The initial uptake of (ethylcyclopentadienyl)(pyrrolyl)ruthenium after the inhibitor bis(dimethylamino)dimethylsilane (100 Pa; a full layer wherever it stays) on bare Ru(0001) against SiOCH (modelled by methylated amorphous SiO2 with 2.8 Si-CH3 and 1.4 OH per nm²) (precursor at 10 Pa) was studied in transition-state theory on rev-vdW-DF2//r2SCAN+rVV10 (no better than guessing on published processes) (remark: this method missed its lab check on sticking probabilities; first steps on ideal surfaces, not a film's selectivity; one patch of a glass that a learned potential made; the slab may have a lower form; this approach missed its lab check on selectivity; uptake on Ru(0001) may be too high; uptake on SiOCH is rough), where its log10 of the Ru(0001)/SiOCH uptake rate ratio at 150 °C equals 2.8, its log10 of the Ru(0001)/SiOCH uptake rate ratio at 250 °C equals 1.3 and its log10 of the Ru(0001)/SiOCH uptake rate ratio at 350 °C equals 0.6.